Simulation summary

According to r²SCAN, an In atom (with a share of the trapped electrons; neighbours O at 2.04, 2.17, 2.27, 2.39 and 2.56 Å; nearest metal Ga at 2.90 Å; 1.94 Å from the defect) at an O vacancy (charge 0; the missing O was bonded to 3 In and 1 Ga; nearest metals Ga at 1.7 Å, In at 1.9 Å, In at 2.4 Å, In at 2.9 Å and In at 3.5 Å) in amorphous indium gallium zinc oxide with an atomic ratio of In:Ga:Zn = 10:1:1 (remark: not checked against measurements; a learned potential made the glass; with the core hole its sign may differ) has an initial-state In 1s binding-energy shift (relative to its element's mean in the defect-free film) of 0.29 eV and an initial-state In 1s binding-energy shift (relative to the same atom without the defect) of 0.39 eV.
At the r²SCAN ΔSCF level, a Zn atom (neighbours O at 1.95, 1.96, 1.99 and 2.13 Å; nearest metal Ga at 2.80 Å) in amorphous indium gallium zinc oxide with an atomic ratio of In:Ga:Zn = 2:1:3 (sample 5, generated by quenching, no defect introduced) (remark: not checked against measurements; a learned potential made the glass) shows a core-level Zn 2p binding-energy shift (relative to its element's mean in the defect-free film) of 0.32 eV.